Task: estimate the DFT-r2SCAN result for MnFeNi$_2$B$_4$ (Pm, No. 6).
Answer: bulk modulus K 233 GPa

Q: What does DFT-r2SCAN give for Si$_{16}$C$_{17}$ (P31m, No. 157)?
A: The bulk modulus K is 230 GPa.

Task: estimate the DFT-r2SCAN result for CuAl$_3$As$_2$Te$_2$ (P$\bar{4}$m2, No. 115).
Answer: bulk modulus K 66 GPa

Q: What does DFT-r2SCAN give for ZrIn$_2$ (I4$_1$/amd, No. 141)?
A: The bulk modulus K is 91 GPa.